{"formula": "Cu₂Ge₄Pd₂Sr₃", "sg": "No. 71", "xc": "r²SCAN", "mean atomic volume [Å3/atom]": 22}
{"formula": "AuBaLaSe₃", "sg": "No. 63", "xc": "r²SCAN+rVV10", "mean atomic volume [Å3/atom]": 28}